crystal, symmetry, system, theory, remark, result
Sc3InAl4N8, R-3m, -, rev-vdW-DF2, -, reciprocal of the direction-averaged inverse hole effective mass 0.495 mₑ
GaAl2As2P, Cm, +3.6% uniaxial strain along [100], AM05, -, reciprocal of the direction-averaged inverse hole effective mass 0.209 mₑ
orthorhombic Ba2BiTaO6 (barium bismuth tantalum oxide), Pmm2, -, r2SCAN, doubtful, reciprocal of the direction-averaged inverse hole effective mass 1.059 mₑ
trigonal HgBe3S3Se, P3m1, -, PBE, -, reciprocal of the direction-averaged inverse hole effective mass 0.680 mₑ; G_VRH 41.46 GPa; VRH-averaged elastic modulus E 104.5 GPa; elastic stiffness c11 119.5 GPa; elastic stiffness c12 43.00 GPa